{"formula": "ordered Ge0.1875Si0.8125", "sg": "P1, triclinic", "xc": "r²SCAN, at 300 K with vibrations", "mean atomic volume at room temperature (r²SCAN, lattice vibrations included) [Å^3/atom]": 20.71}
{"formula": "Ba2LaNbO6", "sg": "C2/m", "xc": "DD-RSH-CAM with spin-orbit coupling", "computed lowest direct band-to-band transition energy minus band gap in DD-RSH-CAM [eV]": 0.08}
{"formula": "ZrSe2", "sg": "P-3m1", "xc": "AMSET without the carriers' screening of phonons (r²SCAN's bands fitted to HSE06's, with spin-orbit coupling)", "electrical conductivity at an electron concentration of 10¹⁹ cm⁻³ and 900 K (AMSET) [S/cm]": 29}
{"formula": "Zr5CSb3(21-30) surface", "sg": "P6_3/mcm, hexagonal", "xc": "r2SCAN", "E_vac − EF [eV]": 4.12}
{"formula": "CaSn(AsO4)2", "sg": "C2/m, monoclinic", "xc": "r2SCAN", "volume [Å^3/atom]": 13.6}
{"formula": "In5As3Se3", "sg": "Pmm2, orthorhombic", "xc": "HSE06", "n-type Fermi surface complexity factor Nv*K* from HSE06": 0.9, "minimum eigenvalue of the electron effective mass tensor at the HSE06 level [m0]": 0.09, "effective mass m* of electrons along the axis of largest mass from the HSE06 hybrid functional [m0]": 0.11, "min[E_CB2(k) − E_CB1(k)] for k near the CBM (HSE06) [eV]": 1.49, "assured electron complexity factor (HSE06)": 0.9, "assured DOS mass md* for electrons from HSE06 [m0]": 0.09}
{"formula": "calcium technetium oxide CaTcO3", "sg": "Pnma, orthorhombic", "case": "(101) slab", "xc": "r2SCAN", "remark": "may be polar", "surface energy γ [J m-2]": 1.51}
{"formula": "Fe-Ga-Sn compound Fe3GaSn2", "sg": "P6/mmm, hexagonal", "xc": "r2SCAN", "fraction of the positive contribution to thermal expansion canceled by modes with negative Grüneisen parameters at room temperature (r2SCAN) [%]": 0.00, "αV/3 at room temperature (r2SCAN, full QHA) [ppm/K]": 13.0, "E·⟨αL⟩² (⟨αL⟩ from r2SCAN at room temperature) [J/(m³ K²)]": 23.1}
{"formula": "CaIn2O4", "sg": "Fd-3m", "xc": "ensemble Monte Carlo (on r²SCAN's valleys corrected by HSE06)", "Monte Carlo electron mobility along the field [cm²/Vs]": 250, "ensemble-averaged electron energy at a field strength of 300 kV/cm [eV]": 0.199, "average electron velocity over the first 50 nm at 300 kV/cm [10⁷ cm/s]": 1.83, "electron drift velocity at 300 kV/cm [10⁷ cm/s]": 1.95}
{"formula": "potassium indium selenide KInSe2", "sg": "I-42d, tetragonal", "xc": "HSE06+D3", "ΔEf [eV/atom]": -1.02}
{"formula": "Ba2Co(SeO3)3", "sg": "P-1, triclinic", "xc": "r²SCAN+U", "ΔEf [eV/atom]": -1.81}
{"formula": "copper zinc aluminum selenide CuZn2AlSe4", "sg": "I-42m, tetragonal", "xc": "HSE06", "computed direct band gap [eV]": 2.24}
{"formula": "cesium copper hafnium telluride CsCuHfTe3", "sg": "Cmcm, orthorhombic", "xc": "r2SCAN", "net spin moment [Bohr magnetons per atom]": 0.00}
{"formula": "CuAsTe", "sg": "Pnma, orthorhombic", "xc": "r²SCAN+rVV10", "current spin polarisation (positive for majority spin) [%]": 0.00, "square root of the Fermi-surface average of v_F² [10⁵ m/s]": 4.00, "smallest principal value of the plasma frequency tensor [eV]": 1.75, "ρλ [10⁻¹⁶ Ω m²]": 64.0, "ρλ figure of merit along the optimum axis [10⁻¹⁶ Ω m²]": 59.2, "resistivity–mean free path product along the least favorable axis [10⁻¹⁶ Ω m²]": 69.2}
{"formula": "Sc4GeTe3(010) surface", "sg": "P2/c, monoclinic", "xc": "r2SCAN", "surface energy γ [J m-2]": 0.65}
{"formula": "barium lanthanum oxide BaLa2O2", "sg": "I4/mmm, tetragonal", "case": "wavelength: 555, thickness: 200", "xc": "PBEsol, for the best-conducting or the mean polarisation", "remark": "above a zero of ε1 at 0.78 eV that is too damped to count", "energy of the first plasmon for the polarisation of highest conductivity or averaged over polarisations [eV]": 10.38}